DFT results

LiInSi2O6 pyroxene(110) slab
functional: DFT (r2SCAN)
ionization energy: 7.40 eV

Hf2Ta2Rh(110) slab (I4/mmm)
functional: DFT (r2SCAN)
E_vac − E_F: 4.36 eV

CaMg2P2 (P-3m1)
functional: Boltzmann equation in r2SCAN
off-diagonal fraction κ_OD/κ_L at 300 K (BTE, r2SCAN): 1.34 %
κ_L,max/κ_L,min at 300 K (r2SCAN, BTE): 1.13
smallest principal value of the lattice thermal conductivity tensor at 300 K from the Boltzmann transport equation with r²SCAN: 7.63 W/(m·K)
r2SCAN BTE mode-averaged phonon linewidth normalized by frequency at 300 K: 1.10 %
Tr(κ_L)/3 at 300 K from DFT (r2SCAN) and the Boltzmann transport equation: 8.30 W/(m·K)
average lattice thermal conductivity at 300 K for a grain size of 20 nm (r2SCAN): 3.54 W/(m·K)

BiGaO3 (Pcca)
functional: AMSET without the carriers' screening of phonons (r2SCAN's bands fitted to HSE06's, with spin-orbit coupling)
μ_n at 900 K from AMSET: 8 cm² V⁻¹ s⁻¹
AMSET power factor at 900 K and optimal electron doping: 2.1 μW/(cm K²)
AMSET-predicted Seebeck coefficient α at 900 K for 10¹⁹ cm⁻³ electron doping: -310 μV/K
maximum figure of merit zT under electron doping at 900 K using an assumed lattice thermal conductivity: 0.16
second-best-axis μ_n at 900 K computed with AMSET: 8 cm² V⁻¹ s⁻¹
Fröhlich scattering rate for electrons in the pristine material at 900 K: 521.5 per ps

K2CuNbSe4 (Fddd)
functional: ensemble Monte Carlo (on r2SCAN's valleys corrected by HSE06)
remark: still rising where the simulation ends
peak drift velocity v_p of electrons: 0.29 10⁷ cm/s

K2BeSe2 (Ibam)
functional: hybrid DFT (HSE06)
calculated E_gap: 3.67 eV

Ti5NbC3 (C2/m)
functional: DFT (r2SCAN)
average interband ε_2 from 800 to 2500 nm: 22.4
volume-normalized absorption cross-section of a small spherical particle in water, averaged over λ = 700–1350 nm: 6.6 μm² per μm³
volume-normalized absorption cross-section of a small spherical particle in water, averaged over λ = 400–700 nm: 13.4 μm² per μm³

Ag3Al4 (R-3m)
functional: r2SCAN+D4
formation energy from the elements: -0.02 eV atom⁻¹

CaCdZn2Se4 (I-4), (103) surface
functional: r2SCAN+rVV10
surface energy γ: 0.57 J/m²

Zn2MnPd2O8 (C2/m)
functional: HSE06, on the structure from r2SCAN
optical dielectric constant: 6.33

LaAg4Ga2(041) slab (Cmmm)
functional: DFT (PBEsol)
E_vac − E_F: 4.00 eV

Fe5B6 (Cmmm)
functional: r2SCAN+DMFT at 600 K with a fixed double counting
relative resistivity variation (assumed scattering rate 1/τ → 0.1/τ): 26 %
DMFT-calculated S²/ρ in the PM phase at 600 K: 0.0 μW/(cm K²)
paramagnetic-state electron thermal conductivity at 600 K from dynamical mean-field theory: 14.5 W/(m·K)

BaSr2Y2Cu2PtO10 (Cm)
functional: Boltzmann equation in the hybrid HSE06
κ_C/(κ_P + κ_C) at 300 K (phonon BTE, HSE06): 24.78 %
avg. phonon linewidth/frequency (300 K, BTE, HSE06): 4.03 %

La2Pd5Ga3 (P-4m2)
functional: DFT (r2SCAN)
V/N: 19.5 Å3/atom

BaMg2O3 (Cmc21)
functional: hybrid DFT (HSE06)
formation energy from the elements: -2.64 eV atom⁻¹

antiperovskite Er3AlC
functional: DFT (r2SCAN)
remark: 4f moments left out
net magnetic moment μ: 0.00 Bohr magnetons per atom